Simulation summary

Crystal & Space group & System & Theory & Remark & Surface energy [J/m2] \\
\hline
strontium titanium oxide(10$\bar{1}$1) & R$\bar{3}$, #148 & film 4.4 angstroms in thickness & PBEsol+U & doubtful: it includes the strain energy of another functional's geometry & 0.9 \\